Simulation summary

Within PBEsol, half-Heusler NiTiGe (F-43m, cubic) is found to have an average electron effective mass of 0.88 m0.